{"formula": "Ca2GeO4", "sg": "Fddd", "xc": "r2SCAN+D3(BJ)", "heat of formation [eV atom⁻¹]": -2.83}
{"formula": "TlInS2-II", "sg": "R-3m", "xc": "WC", "remark": "doubtful: it includes the strain energy of another functional's geometry", "heat of formation [eV atom⁻¹]": -0.55}
{"formula": "Ti2PtPdGa2", "sg": "P-6m2", "xc": "PBEsol", "heat of formation [eV atom⁻¹]": -0.78}
{"formula": "Cs2MgH4", "sg": "I4/mmm", "case": "+1.6% uniaxial strain along [100], other dimensions held", "xc": "SevenNet-l3i5+D3(BJ) (machine-learned potential)", "remark": "without LO-TO splitting", "top zone-centre optical mode [cm-1]": 1029}
{"formula": "LaYW2N6", "sg": "Amm2", "xc": "HSE06", "theoretical E_g^dir [eV]": 2.338}
{"formula": "BaHgAsH", "sg": "P4/nmm", "xc": "HSE06", "remark": "doubtful: it relaxed to a cell whose proportions differ from the given one's by over 8%", "heat of formation [eV atom⁻¹]": -0.58}
{"formula": "Zn4HfSn3O12", "sg": "P-1", "xc": "PBEsol", "mean electronic dielectric constant ε_∞": 5.058, "direction-averaged n(0)": 2.249}
{"formula": "Cs2Li2HfSe4", "sg": "C222", "xc": "r²SCAN", "heat of formation [eV atom⁻¹]": -1.55}